Calculated properties

rSCAN gives VCrW₆ (Pmmm) ((1,1) superlattice) (remark: doubtful: it includes the strain energy of another functional's geometry) a formation enthalpy of 0.02 eV atom⁻¹.
r2SCAN meta-GGA gives YLuBi₂O₈ (P1̄) ((2,2) superlattice) a mean atomic volume of 12.9 Å^3/atom.
PET-OMAD-S (machine-learned potential) gives La₂Pt₂CuAuZn₄ (P2₁/m) ((2,2) superlattice) (remark: doubtful: it relaxed to a cell whose proportions differ from the given one's by over 8%) a Voigt–Reuss–Hill shear modulus of 14.32 GPa, a Hill Young's modulus E_H of 40.84 GPa, a ν_VRH of 0.425, a polycrystalline longitudinal sound velocity of 3.245 km/s, an isotropic aggregate V_S of 1.169 km/s and a Debye temperature (elastic) of 148.5 K.
r2SCAN meta-GGA gives AgInSeS (Pc) (2 + 2 superlattice) a mean atomic volume of 26.4 Å^3/atom.
DFT-LDA gives MoTaO₄ (P2/m) a largest atomic spin magnetic moment of 2.229 Bohr magnetons.
PBEsol+SOC gives CoAgCu₄ (Amm2) ((1,1) superlattice) a net magnetic moment μ of 0.24 μ_B/atom.
r2SCAN meta-GGA gives TiNi₅ (Cmmm) an electronic DOS in a window of about ±0.4 eV centered on the Fermi energy of 1.053 states/eV per atom.
PET-MAD-S 1.6 (machine-learned potential) gives OsRuAl4 (Pmc21) (1 + 1 superlattice) a Debye temperature (elastic) of 494.3 K.
mBJ predicts that YBiIn₂O₆ (P6̄m2) ((2,2) superlattice) has an effective mass of electrons of 0.69 m₀.
SOGGA gives LaCuZn2Ge (Imm2) a mean atomic volume of 18.0 Å^3/atom.
PET-MAD-S 1.6 (machine-learned potential) gives CuInSeS (Pm) ((2,2) superlattice) a mean atomic volume of 22.8 Å^3/atom.
WC predicts that Sc4Au2TlCd (P4/mmm) (1 + 1 superlattice) has an electronic DOS in a window of about ±0.4 eV centered on the Fermi energy of 0.936 states/eV per atom.